compound  space group  case  functional  shortest Mg–Al separation, defect charge +2 [Å]  shortest Mg–Al separation, defect charge +1 [Å]  shortest Mg–Al separation, defect charge 0 [Å]
ordered AlSb0.5As0.5  P-4m2, #115  magnesium in an interstitial position, ordered alloy  HSE06  2.80  2.82  2.84